Formula; Symmetry; Case; Functional; Result
tetragonal zirconium vanadium nitride (Zr3VN4); P4/mmm; Pb atom occupying a vanadium lattice site (Pb(V)), 1 in 4; PET-OMat-S (machine-learned potential); substitution energy 3.99 eV
orthorhombic Cd5SSe4 (1 0 0); Imm2; 8.7 Å film; PBE+D3(BJ); CBM depth below vacuum 4.05 eV